Simulation summary

Ti$_3$C$_2$N (010) (space group Immm, orthorhombic) (terminated by Ti$_3$C$_2$N over Ti$_3$C$_2$N) was studied in r2SCAN meta-GGA, where its work function equals 3.69 eV. Within r2SCAN meta-GGA, the (011) surface of BaAg2GaSn (space group Imm2) (ending in half a plane of Ba over Ag) is found to have a work function of 2.45 eV. Within r2SCAN meta-GGA, the (10-10) surface of YAg2Zn3 (space group P6/mmm) (ending in Ag over 2 Zn) is found to have a work function of 3.90 eV. Within r2SCAN meta-GGA, Fe$_2$Mo Laves phase (0001) (terminated by Fe over Mo) is found to have a work function of 3.65 eV. NiAs-type PtSb (0001) (space group P6$_3$/mmc, hexagonal) (terminated by Pt over Sb) was studied in r2SCAN meta-GGA, where its work function equals 4.60 eV. Within r2SCAN meta-GGA, IrSrSi$_2$ (010) (space group Cmcm, orthorhombic) (terminated by Sr over Ir) is found to have a work function of 2.11 eV. AlGaFe (010) (space group Pmmm, orthorhombic) (terminated by Ga over FeAl) was studied in r2SCAN meta-GGA, where its work function equals 4.74 eV. The (111) surface of PbTe3 (space group P4/mmm) (ending in 2 Te over PbTe) was studied in r²SCAN+rVV10, where its work function equals 4.35 eV. Ag$_2$PdS (001) (space group Cmcm, orthorhombic) (terminated by a half layer of Pd over Ag$_2$S) was studied in r2SCAN meta-GGA, where its work function equals 4.45 eV. Within r2SCAN meta-GGA, the (101) surface of Sc3Ag4 (space group I4/mmm) (ending in half a plane of Sc over Ag and Sc) is found to have a work function of 3.44 eV. The (10$\bar{1}$1) face of nowackiite (Zn$_3$Cu$_6$As$_4$S$_{12}$) (terminated by S over Cu and Zn) was studied in r2SCAN meta-GGA, where its work function equals 5.84 eV. AlCuPt$_2$ (001) (space group P4/mmm, tetragonal) (terminated by CuAl over 2 Pt) was studied in r2SCAN meta-GGA, where its work function equals 4.07 eV. Within r2SCAN meta-GGA, Y$_5$Ge$_2$O$_{12}$ (11$\bar{2}$) (space group C2/m, monoclinic) (terminated by O over GeO$_4$, O and 5 Y) is found to have a work function of 6.27 eV. Within r2SCAN meta-GGA, Ga$_2$Co$_5$Sm$_2$ (0001) (space group R$\bar{3}$m, rhombohedral) (terminated by a half layer of Co over Sm) is found to have a work function of 2.49 eV. The (21-30) surface of Zr6FeTe2 (space group P-62m) (ending in Zr over Zr, Zr, Te and Fe) was studied in r2SCAN meta-GGA, where its work function equals 3.52 eV. The (001) surface of La5Ti2O12 (space group C2/m) (ending in La over 2 O) was studied in r2SCAN meta-GGA, where its work function equals 3.31 eV.